Calculated properties

* aqueous conversion of [Zr(C2H3O2)(OH)2(H2O)5]⁺ (dodecahedral, singlet, ligand bound by 1 carboxyl O) to [Zr(C2H3O2)(OH)2(H2O)3]⁺ (octahedral, singlet, ligand bound by 1 carboxyl O), balanced by liquid water; ligand, in any protonation state: acetate: LC-ωPBE-D3(BJ)/SMD//B3LYP-D4 with no outer waters (remark: not checked against measurements) standard-state Gibbs free energy change (25 °C) -33.3 kJ mol⁻¹
* aqueous conversion of [GaI2(H2O)4]⁺ (octahedral, singlet) to [GaI2(H2O)2]⁺ (tetrahedral, singlet), reaction balanced with liquid water: LC-ωPBE-D3(BJ)/SMD//B3LYP-D4 with no outer waters (remark: not checked against measurements) standard-state Gibbs free energy change (25 °C) -3.0 kJ mol⁻¹
* aqueous conversion of [Ti(C6H6O7)(OH)(H2O)2]⁺ (distorted octahedral, singlet, ligand bound by 1 alcohol O and 2 carboxyl O, protonated at carboxyl O ×2) to [TiO(C6H7O7)(H2O)2]⁺ (octahedral, singlet, ligand bound by 1 alcohol OH and 2 carboxyl O, protonated at carboxyl O ×2 and coordinated alcohol O), balanced by liquid water; ligand, in any protonation state: citrate: ωB97M-V/SMD//B3LYP-D4 with no outer waters (remark: not checked against measurements) standard-state Gibbs free energy change (25 °C) 13.2 kJ mol⁻¹
* aqueous conversion of [Co(C6H5N3)(OH)(H2O)4]²⁺ (octahedral, singlet, ligand bound by 1 ring N, protonated at ring N) to [Co(C6H4N3)(H2O)5]²⁺ (octahedral, quintet, ligand bound by 1 ring N), balanced by liquid water; ligand, in any protonation state: benzotriazole: ωB97M-V/SMD//B3LYP-D4 with no outer waters (remark: not checked against measurements) standard-state Gibbs free energy change (25 °C) -21.8 kJ mol⁻¹
* aqueous conversion of [Sc(C6H5O7)(OH)(H2O)3]⁻ (capped trigonal prismatic, singlet, ligand bound by 1 alcohol OH and 2 carboxyl O, protonated at coordinated alcohol O) to [Sc(C6H5O7)(OH)(H2O)2]⁻ (octahedral, singlet, ligand bound by 1 alcohol OH and 2 carboxyl O, protonated at coordinated alcohol O), balanced by liquid water; ligand, in any protonation state: citrate: ωB97M-V/SMD//B3LYP-D4 with 12 explicit outer waters and a learned potential's vibrations (remark: not checked against measurements; unsure by about 10 kJ/mol) standard-state Gibbs free energy change (25 °C) 7.0 kJ mol⁻¹
* aqueous conversion of [Mg(C6H6O7)(H2O)3] (octahedral, singlet, ligand bound by 1 alcohol OH and 2 carboxyl O, protonated at carboxyl O and coordinated alcohol O) to [Mg(C6H6O7)(H2O)5] (octahedral, singlet, ligand bound by 1 carboxyl O, protonated at alcohol O and carboxyl O), balanced by liquid water; ligand, in any protonation state: citrate: r2SCAN-D4/SMD//B3LYP-D4 with no outer waters (remark: not checked against measurements) standard-state Gibbs free energy change (25 °C) 22.1 kJ mol⁻¹
* aqueous conversion of [Cu(C2H3O2)3(H2O)2]⁻ (square pyramidal, doublet, ligand bound by 3 carboxyl O) to [Cu(C2H3O2)3(H2O)]⁻ (square pyramidal, doublet, ligand bound by 4 carboxyl O), balanced by liquid water; ligand, in any protonation state: acetate: r2SCAN-D4/SMD//B3LYP-D4 with no outer waters (remark: not checked against measurements) standard-state Gibbs free energy change (25 °C) -1.4 kJ mol⁻¹
* aqueous conversion of [Sr(C3H3O4)(H2O)6]⁺ (dodecahedral, singlet, ligand bound by 2 carboxyl O, protonated at carboxyl O) to [Sr(C3H3O4)(H2O)7]⁺ (square antiprismatic, singlet, ligand bound by 1 carboxyl O, protonated at carboxyl O), balanced by liquid water; ligand, in any protonation state: malonate: r2SCAN-D4/SMD//B3LYP-D4 with no outer waters (remark: not checked against measurements) standard-state Gibbs free energy change (25 °C) 1.0 kJ mol⁻¹
* aqueous conversion of [Co(C3H2O4)2(H2O)2]⁻ (octahedral, singlet, ligand bound by 4 carboxyl O) to [Co(C3H2O4)2(H2O)2]⁻ (octahedral, quintet, ligand bound by 4 carboxyl O), ligand, in any protonation state: malonate: ωB97M-V/SMD//B3LYP-D4 with no outer waters (remark: not checked against measurements) standard-state Gibbs free energy change (25 °C) 53.8 kJ mol⁻¹
* aqueous conversion of [Hf(C4H3O6)(H2O)5]⁺ (dodecahedral, singlet, ligand bound by 1 alcohol O and 2 carboxyl O, protonated at alcohol O) to [Hf(C4H4O6)(OH)(H2O)4]⁺ (pentagonal bipyramidal, singlet, ligand bound by 1 alcohol O and 1 carboxyl O, protonated at alcohol O and carboxyl O), balanced by liquid water; ligand, in any protonation state: L-tartrate: LC-ωPBE-D3(BJ)/SMD//B3LYP-D4 with no outer waters (remark: not checked against measurements) standard-state Gibbs free energy change (25 °C) 2.7 kJ mol⁻¹
* aqueous conversion of [WOF(OH)3]⁻ (distorted trigonal bipyramidal, doublet) to [WOF(OH)3(H2O)]⁻ (octahedral, doublet), reaction balanced with liquid water: r2SCAN-D4/SMD//B3LYP-D4 with no outer waters (remark: not checked against measurements) standard-state Gibbs free energy change (25 °C) 7.5 kJ mol⁻¹
* the aqueous conversion of [Sn(C3H2O4)(OH)3(H2O)]⁻ (distorted octahedral, singlet, ligand bound by 2 carboxyl O) to [Sn(C3H2O4)(OH)3]⁻ (trigonal bipyramidal, singlet, ligand bound by 2 carboxyl O), balanced by liquid water; ligand, in any protonation state: malonate: ωB97M-V/SMD//B3LYP-D4 with no outer waters (remark: not checked against measurements) standard-state Gibbs free energy change (25 °C) 16.5 kJ mol⁻¹
* aqueous conversion of [Ge(C6H4O2)2(OH)(H2O)]⁻ (octahedral, singlet, ligand bound by 4 phenolic O) to [Ge(C6H4O2)(C6H5O2)(OH)2]⁻ (trigonal bipyramidal, singlet, ligand bound by 3 phenolic O, protonated at phenolic O), balanced by liquid water; ligand, in any protonation state: catecholate: ωB97M-V/SMD//B3LYP-D4 with no outer waters (remark: not checked against measurements) standard-state Gibbs free energy change (25 °C) 10.5 kJ mol⁻¹
* aqueous conversion of [Si(C3H2O4)2(OH)2]²⁻ (octahedral, singlet, ligand bound by 4 carboxyl O) to [Si(C3H2O4)(C3H3O4)(OH)3]²⁻ (trigonal bipyramidal, singlet, ligand bound by 2 carboxyl O, protonated at carboxyl O), balanced by liquid water; ligand, in any protonation state: malonate: r2SCAN-D4/SMD//B3LYP-D4 with no outer waters (remark: not checked against measurements) standard-state Gibbs free energy change (25 °C) 8.9 kJ mol⁻¹
* aqueous conversion of [Bi(HSO4)(H2O)7]²⁺ (dodecahedral, singlet, ligand bound by 1 sulfuryl O, protonated at sulfuryl O) to [Bi(HSO4)(H2O)6]²⁺ (square antiprismatic, singlet, ligand bound by 2 sulfuryl O, protonated at sulfuryl O), balanced by liquid water; ligand, in any protonation state: sulfate: r2SCAN-D4/SMD//B3LYP-D4 with no outer waters (remark: not checked against measurements) standard-state Gibbs free energy change (25 °C) 9.3 kJ mol⁻¹
* aqueous conversion of [La(C6H6O7)(H2O)7]⁺ (capped square antiprismatic, singlet, ligand bound by 2 carboxyl O, protonated at alcohol O and carboxyl O) to [La(C6H6O7)(H2O)5]⁺ (dodecahedral, singlet, ligand bound by 1 alcohol OH and 2 carboxyl O, protonated at carboxyl O and coordinated alcohol O), balanced by liquid water; ligand, in any protonation state: citrate: LC-ωPBE-D3(BJ)/SMD//B3LYP-D4 with no outer waters (remark: not checked against measurements) standard-state Gibbs free energy change (25 °C) -29.5 kJ mol⁻¹
* aqueous conversion of [Ce(NO3)(H2O)7]²⁺ (capped square antiprismatic, doublet, ligand bound by 2 O) to [Ce(NO3)(H2O)8]²⁺ (capped square antiprismatic, doublet, ligand bound by 1 O), balanced by liquid water; ligand, in any protonation state: nitrate: ωB97M-V/SMD//B3LYP-D4 with no outer waters (remark: not checked against measurements) standard-state Gibbs free energy change (25 °C) 13.2 kJ mol⁻¹
* aqueous conversion of [Fe(C6H15NO3)(H2O)5]³⁺ (octahedral, sextet, ligand bound by 1 alcohol O, protonated at alcohol O ×2 and amine N) to [Fe(C6H16NO3)(OH)(H2O)4]³⁺ (octahedral, sextet, ligand bound by 1 alcohol OH, protonated at alcohol O ×2, amine N and coordinated alcohol O), balanced by liquid water; ligand, in any protonation state: triethanolamine: LC-ωPBE-D3(BJ)/SMD//B3LYP-D4 with no outer waters (remark: not checked against measurements) standard-state Gibbs free energy change (25 °C) 18.6 kJ mol⁻¹
* aqueous conversion of [Ru(C2H7NO)2(H2O)2]²⁺ (octahedral, singlet, ligand bound by 2 alcohol OH and 2 amine N, protonated at coordinated alcohol O ×2) to [Ru(C2H7NO)2(H2O)4]²⁺ (octahedral, singlet, ligand bound by 2 amine N, protonated at alcohol O ×2), balanced by liquid water; ligand, in any protonation state: ethanolamine: r2SCAN-D4/SMD//B3LYP-D4 with no outer waters (remark: not checked against measurements) standard-state Gibbs free energy change (25 °C) 38.8 kJ mol⁻¹
* the aqueous conversion of [Ce(C6H6O7)(H2O)5]²⁺ (square antiprismatic, singlet, ligand bound by 1 alcohol O and 2 carboxyl O, protonated at carboxyl O ×2) to [Ce(C6H6O7)(H2O)6]²⁺ (tricapped trigonal prismatic, singlet, ligand bound by 1 alcohol O and 2 carboxyl O, protonated at carboxyl O ×2), balanced by liquid water; ligand, in any protonation state: citrate: r2SCAN-D4/SMD//B3LYP-D4 with no outer waters (remark: not checked against measurements) standard-state Gibbs free energy change (25 °C) 16.8 kJ mol⁻¹
* aqueous conversion of [Mn(C2H5NO2)(OH)(H2O)4]²⁺ (octahedral, quintet, ligand bound by 1 carboxyl O, protonated at amine N) to [Mn(C2H4NO2)(H2O)4]²⁺ (octahedral, quintet, ligand bound by 1 amine N and 1 carboxyl O), balanced by liquid water; ligand, in any protonation state: glycinate: ωB97M-V/SMD//B3LYP-D4 with 12 explicit outer waters and a learned potential's vibrations (remark: not checked against measurements; unsure by about 10 kJ/mol) standard-state Gibbs free energy change (25 °C) 12.0 kJ mol⁻¹
* aqueous conversion of [Au(SO4)2(H2O)2]⁻ (square planar, singlet, ligand bound by 2 sulfuryl O) to [Au(HSO4)(SO4)(OH)(H2O)]⁻ (square planar, singlet, ligand bound by 2 sulfuryl O, protonated at sulfuryl O), balanced by liquid water; ligand, in any protonation state: sulfate: ωB97M-V/SMD//B3LYP-D4 with 12 explicit outer waters and a learned potential's vibrations (remark: not checked against measurements; unsure by about 10 kJ/mol) standard-state Gibbs free energy change (25 °C) 19.0 kJ mol⁻¹
* the aqueous conversion of [La(C6H5O7)(OH)(H2O)5]⁻ (square antiprismatic, singlet, ligand bound by 2 carboxyl O, protonated at alcohol O) to [La(C6H5O7)(OH)(H2O)3]⁻ (pentagonal bipyramidal, singlet, ligand bound by 1 alcohol OH and 2 carboxyl O, protonated at coordinated alcohol O), balanced by liquid water; ligand, in any protonation state: citrate: LC-ωPBE-D3(BJ)/SMD//B3LYP-D4 with no outer waters (remark: not checked against measurements) standard-state Gibbs free energy change (25 °C) -28.5 kJ mol⁻¹
* aqueous conversion of [In(C3H7NO2)(OH)(H2O)4]²⁺ (octahedral, singlet, ligand bound by 1 carboxyl O, protonated at amine N) to [In(C3H7NO2)(OH)(H2O)5]²⁺ (pentagonal bipyramidal, singlet, ligand bound by 1 carboxyl O, protonated at amine N), balanced by liquid water; ligand, in any protonation state: L-alaninate: r2SCAN-D4/SMD//B3LYP-D4 with no outer waters (remark: not checked against measurements) standard-state Gibbs free energy change (25 °C) 19.7 kJ mol⁻¹
* aqueous conversion of [TiF2(OH)3(H2O)]²⁻ (octahedral, doublet) to [TiF2(OH)3]²⁻ (trigonal bipyramidal, doublet), reaction balanced with liquid water: r2SCAN-D4/SMD//B3LYP-D4 with no outer waters (remark: not checked against measurements) standard-state Gibbs free energy change (25 °C) -18.8 kJ mol⁻¹
* aqueous conversion of [Co(C2HO4)(H2O)5]²⁺ (octahedral, singlet, ligand bound by 1 carboxyl O, protonated at carboxyl O) to [Co(C2HO4)(H2O)4]²⁺ (octahedral, quintet, ligand bound by 2 carboxyl O, protonated at carboxyl O), balanced by liquid water; ligand, in any protonation state: oxalate: ωB97M-V/SMD//B3LYP-D4 with no outer waters (remark: not checked against measurements) standard-state Gibbs free energy change (25 °C) 44.4 kJ mol⁻¹
* aqueous conversion of [V(C2H5O7P2)(OH)(H2O)3]⁻ (octahedral, triplet, ligand bound by 2 phosphoryl O, protonated at alcohol O and phosphoryl O) to [V(C2H6O7P2)(OH)2(H2O)2]⁻ (octahedral, triplet, ligand bound by 2 phosphoryl O, protonated at alcohol O and phosphoryl O ×2), balanced by liquid water; ligand, in any protonation state: 1-hydroxyethane-1,1-diphosphonate: ωB97M-V/SMD//B3LYP-D4 with no outer waters (remark: not checked against measurements) standard-state Gibbs free energy change (25 °C) 1.2 kJ mol⁻¹
* aqueous conversion of [Ta(C6H4O2)2(OH)2]⁻ (distorted octahedral, singlet, ligand bound by 4 phenolic O) to [Ta(C6H4O2)2(OH)2(H2O)]⁻ (pentagonal bipyramidal, singlet, ligand bound by 4 phenolic O), balanced by liquid water; ligand, in any protonation state: catecholate: r2SCAN-D4/SMD//B3LYP-D4 with no outer waters (remark: not checked against measurements) standard-state Gibbs free energy change (25 °C) 27.7 kJ mol⁻¹
* aqueous conversion of [Ag(C2H4NO2)2]⁻ (distorted T-shaped, singlet, ligand bound by 2 amine N and 1 carboxyl O) to [Ag(C2H4NO2)2]⁻ (seesaw, singlet, ligand bound by 2 amine N and 2 carboxyl O), ligand, in any protonation state: glycinate: LC-ωPBE-D3(BJ)/SMD//B3LYP-D4 with no outer waters (remark: not checked against measurements) standard-state Gibbs free energy change (25 °C) 1.8 kJ mol⁻¹
* aqueous conversion of [Ru(C2O4)(OH)(H2O)3]⁻ (octahedral, singlet, ligand bound by 2 carboxyl O) to [Ru(C2O4)(OH)(H2O)4]⁻ (octahedral, singlet, ligand bound by 1 carboxyl O), balanced by liquid water; ligand, in any protonation state: oxalate: r2SCAN-D4/SMD//B3LYP-D4 with no outer waters (remark: not checked against measurements) standard-state Gibbs free energy change (25 °C) 30.5 kJ mol⁻¹
* the aqueous conversion of [Ba(C6H5O7)(OH)(H2O)6]²⁻ (distorted bicapped square antiprismatic, singlet, ligand bound by 1 alcohol OH and 2 carboxyl O, protonated at coordinated alcohol O) to [Ba(C6H5O7)(OH)(H2O)5]²⁻ (dodecahedral, singlet, ligand bound by 2 carboxyl O, protonated at alcohol O), balanced by liquid water; ligand, in any protonation state: citrate: LC-ωPBE-D3(BJ)/SMD//B3LYP-D4 with no outer waters (remark: not checked against measurements) standard-state Gibbs free energy change (25 °C) 5.8 kJ mol⁻¹
* aqueous conversion of [Ru(C4H3O6)(OH)(H2O)2] (octahedral, triplet, ligand bound by 1 alcohol O and 2 carboxyl O, protonated at alcohol O) to [Ru(C4H4O6)(OH)2(H2O)] (trigonal bipyramidal, singlet, ligand bound by 1 alcohol O and 1 carboxyl O, protonated at alcohol O and carboxyl O), balanced by liquid water; ligand, in any protonation state: L-tartrate: ωB97M-V/SMD//B3LYP-D4 with no outer waters (remark: not checked against measurements) standard-state Gibbs free energy change (25 °C) 9.1 kJ mol⁻¹